- Rb3K3Hg3Te2Se (Imm2): r²SCAN formation energy -0.9 eV per atom